one Na atom on free-standing monolayer h-BN with a six-atom hole (one ring) whose 6 rim atoms each carry one H by RPBE on r²SCAN+rVV10 geometries (remark: not checked against measurements) => trans-sheet penetration energy barrier measured from the as-landed position 1.11 eV
one Ni atom adsorbed on 4% biaxially tensile-strained free-standing pristine monolayer h-BN by r²SCAN+rVV10 (remark: not checked against measurements) => trans-sheet penetration energy barrier measured from the as-landed position 3.51 eV
single K atom on S-deficient freestanding monolayer 1T-PtS2, with a closest pair of S atoms removed from the top and bottom surfaces by RPBE on r²SCAN+rVV10 geometries (remark: not checked against measurements; the empty opening is metastable) => trans-sheet penetration energy barrier measured from the as-landed position 3.93 eV
one Mg atom on a perfect, vacancy-free 1H-MoTe2 ML sheet (freestanding) by r²SCAN+rVV10 (remark: not checked against measurements) => trans-sheet penetration energy barrier measured from the as-landed position 1.89 eV
one Cs atom on free-standing monolayer h-BN with a single N vacancy by RPBE on r²SCAN+rVV10 geometries (remark: not checked against measurements; assumes that the spin changes freely) => activation energy for passing through the sheet from above, starting from the landing site 10.11 eV, activation energy for passing through the sheet from below, starting from the landing site 10.11 eV
one Y atom on free-standing monolayer 1H-MoS2 with O in place of one S of the upper face by HSE06+rVV10 on r²SCAN+rVV10 geometries (remark: not checked against measurements) => activation energy for passing through the sheet from above, starting from the landing site 4.40 eV, activation energy for passing through the sheet from below, starting from the landing site 2.82 eV
Ti adatom on freestanding 1H-MoS2 (monolayer, ε = 2% biaxial tension) with one S vacancy on each side, nearest to each other by rev-vdW-DF2 on r²SCAN+rVV10 geometries (remark: not checked against measurements) => trans-sheet penetration energy barrier measured from the as-landed position 2.61 eV
one Mg atom on free-standing graphene with a single C vacancy whose 3 rim atoms are replaced by N by RPBE on r²SCAN+rVV10 geometries (remark: not checked against measurements; leaving the opening costs more) => trans-sheet penetration energy barrier measured from the as-landed position 2.15 eV
single Mo atom on free-standing graphene with a divacancy whose rim is decorated with one H on each of its 4 atoms by HSE06+rVV10 on r²SCAN+rVV10 geometries (remark: not checked against measurements; a trap on the path costs more to leave) => trans-sheet penetration energy barrier measured from the as-landed position 2.37 eV
single Rh atom on freestanding 1H-MoS2 monolayer with an S divacancy formed by removing the top and bottom S atoms of one column by RPBE on r²SCAN+rVV10 geometries (remark: not checked against measurements) => trans-sheet penetration energy barrier measured from the as-landed position 3.09 eV
single Zr atom on S-deficient freestanding monolayer 1T-HfS2, with a closest pair of S atoms removed from the top and bottom surfaces by r²SCAN+rVV10 (remark: not checked against measurements; a trap on the path costs more to leave) => trans-sheet penetration energy barrier measured from the as-landed position 2.02 eV
single Ir adatom on a free-standing pristine hexagonal SiO2 bilayer by HSE06+rVV10 on r²SCAN+rVV10 geometries (remark: not checked against measurements; the top is a crossing of two electronic states; a trap on the path costs more to leave; assumes that the spin changes freely) => trans-sheet penetration energy barrier measured from the as-landed position 0.48 eV
one Ag atom on a free-standing 1H-WS2 monolayer with an S tetravacancy, two adjacent sites vacant in both the top and bottom faces by HSE06+rVV10 on r²SCAN+rVV10 geometries (remark: not checked against measurements) => trans-sheet penetration energy barrier measured from the as-landed position 3.47 eV
lone Li atom on unsupported monolayer 1H-MoS2 with one S vacancy on the upper face, under 2% in-plane biaxial tension by HSE06+rVV10 on r²SCAN+rVV10 geometries (remark: not checked against measurements; assumes that the spin changes freely) => activation energy for passing through the sheet from above, starting from the landing site 3.88 eV, activation energy for passing through the sheet from below, starting from the landing site 3.91 eV
Ir adatom on free-standing N-doped monovacancy graphene, with the 3 atoms around the C vacancy replaced by N by rev-vdW-DF2 on r²SCAN+rVV10 geometries (remark: not checked against measurements; assumes that the spin changes freely; leaving the opening costs more) => trans-sheet penetration energy barrier measured from the as-landed position 2.00 eV
one W atom on a free-standing trigonal-prismatic (1H) MoS2 monolayer missing one S atom from its upper face by HSE06+rVV10 on r²SCAN+rVV10 geometries (remark: not checked against measurements; from below, a trap on the path costs more to leave; assumes that the spin changes freely) => activation energy for passing through the sheet from above, starting from the landing site 2.84 eV, activation energy for passing through the sheet from below, starting from the landing site 2.11 eV